Simulation summary

crystal & symmetry & system & method & remark & result \\
\hline
YZr5Zn6 & Immm & neutral Zn vacancy (next to 1 Y, 6 Zn and 7 Zr), 24-atom cell & PBEsol & - & electronic DOS in a window of about ±0.4 eV centered on the Fermi energy 0.780 states/eV per atom \\
Ga8TeSe3S4 & Pm & P substituting for S (site 1 of 4), 1 in 8 & r2SCAN+D3(BJ) & - & calculated largest gap near E$_F$ 1.160 eV; calculated energy gap between occupied and unoccupied states 0.000 eV \\
ordered Mg$_{0.125}$Zn$_{0.875}$Se$_{0.125}$Te$_{0.875}$ & Cm & - & HSE06 & - & calculated largest gap near E$_F$ 2.303 eV; calculated energy gap between occupied and unoccupied states 2.303 eV \\
hexagonal graphite (carbon) & - & substitutional aluminum (AlC) (site 1 of 2), 1 of 48 replaced & LDA & doubtful: it includes the strain energy of another functional's geometry & energy of substitution 7.4 eV \\
V$_3$Ti$_5$C$_2$N$_2$ & Cm & oxygen atom occupying a carbon lattice site (O$_\text{C}$) (next to 3 Ti and 3 V), 1 of 4 replaced & r2SCAN & - & electronic DOS in a window of about ±0.4 eV centered on the Fermi energy 0.614 states/eV per atom \\
nickel selenide & R$\bar{3}$m & atomically thin sheet, number of layers: 1 & optB86b-vdW & - & electronic DOS in a window of about ±0.2 eV centered on the Fermi energy 0.820 states/eV per atom \\
V$_6$Ge$_2$P & P31m & neutral vanadium on the germanium site, 27-atom supercell, elemental reference states & PET-OMat-S (machine-learned potential) & - & defect formation energy 1.5 eV \\
VNb$_2$Si$_2$ & P4/mbm & neutral silicon vacancy (Vac$_\text{Si}$), supercell of 30 atoms & r2SCAN+SOC & - & electronic DOS in a window of about ±0.4 eV centered on the Fermi energy 0.581 states/eV per atom \\
PdFeLa$_2$O$_6$ & R$\bar{3}$ & neutral lanthanum vacancy (VLa), 30-atom supercell, elemental reference states & PBEsol & not the ground state; doubtful & defect formation energy 8.2 eV \\
AgPd$_9$Mn$_2$ & P4/mmm & neutral manganese on the silver site (MnAg), 48-atom supercell, elemental reference states & SevenNet-0 (machine-learned potential) & - & defect formation energy -0.9 eV \\
AsP$_3$ & P$\bar{1}$ & - & HSE06+D3(BJ) & doubtful: it includes the strain energy of another functional's geometry & formation energy from the elements 0.1 eV/atom \\
Ga$_2$Pt$_4$Sr(001) surface & P4$_2$/mnm & 6.0 Å slab & PBEsol & - & electronic DOS in a window of about ±0.2 eV centered on the Fermi energy 0.600 states/eV per atom \\
breyite (calcium metasilicate) & - & copper atom occupying a calcium lattice site (CuCa) (site 3 of 3), 1 of 6 replaced & PBEsol & - & calculated largest gap near E$_F$ 3.074 eV; calculated energy gap between occupied and unoccupied states 0.959 eV \\
Al$_4$Cu$_5$Ni(010) surface & Cm & 4.1 Å slab & PBEsol & - & surface energy σ 1.6 J/m^2 \\
Pt$_3$IrSb$_8$(0001) surface & R$\bar{3}$ & 3.7 Å slab & vdW-DF2 & - & E$_{vac}$ − E$_F$ 4.5 eV \\
Ag$_2$CaGeF$_8$ & Cmmm & - & r2SCAN & - & electron effective mass 0.57 mₑ \\
C40 CrSi2 & P6222 & Ca substituting for Cr, 1 in 9 & r2SCAN & doubtful: the moment doesn't fit the electron count, so bands are partly filled on this k-mesh & net spin magnetisation per cell 1.434 μB; maximum site-projected spin moment 0.523 μB \\
Li$_2$NaSb & Fm$\bar{3}$m & neutral lithium on the antimony site (LiSb), 32-atom supercell, elemental reference states & PBEsol & doubtful & defect formation energy 3.5 eV \\
FeNi5B6 & Amm2 & O substituting for B (site 1 of 4), 1 in 18 & HSE06 & - & electronic DOS in a window of about ±0.4 eV centered on the Fermi energy 0.220 states/eV per atom; spin polarization near the Fermi level -1.05 %; net spin magnetisation per cell 5.779 μB; maximum site-projected spin moment 2.450 μB \\
VTaHf & P3m1 & - & PBEsol & - & calculated E$_{gap}$ 0.0 eV \\
Ni$_3$Co$_2$(110) surface & I4/mmm & 5.2 Å slab & WC & - & electronic DOS in a window of about ±0.2 eV centered on the Fermi energy 1.481 states/eV per atom; spin polarization near the Fermi level -75.03 %; maximum site-projected spin moment 1.914 μB \\
CoPTe(010) surface & P2$_1$/c & 11.5 Å slab & HSE06 & doubtful: it includes the strain energy of another functional's geometry & surface energy σ 1.2 J/m^2 \\
2H-aluminum phosphide(11$\bar{2}$0) surface & - & 15.4 Å slab & HSE06@PBE & - & conduction band minimum below the vacuum level 3.5 eV \\
LuH$_2$Br & R$\bar{3}$m & - & r2SCAN+D3(BJ) & - & electron effective mass 0.61 mₑ \\